Calculations on YCuSnTe₃ (P2₁/m) with r2SCAN+rVV10 yield an effective mass of electrons of 0.28 m0.
With r²SCAN, we obtain for AcAgCr2O8 (P-3m1) an effective mass of electrons of 5.30 m0.
With r²SCAN, we obtain for Zr₂OS₃ (C2/m) an effective mass of electrons of 2.10 m0.
With r2SCAN+rVV10, we obtain for Cs₂K₃H₅ (C2/m) an effective mass of electrons of 0.57 m0.
Calculations on nickel(III) fluoride (C2) with r2SCAN+U yield an effective mass of electrons of 2.50 m0.
With r²SCAN, we obtain for Cr(Se₂O₅)(SeO₄) (Cc) an effective mass of electrons of 1.80 m0.
With r²SCAN, we obtain for Ba(BF4)F (Pmn21) an effective mass of electrons of 0.61 m0.
With r²SCAN, we obtain for strontium copper titanate (Im-3) an effective mass of electrons of 2.00 m0.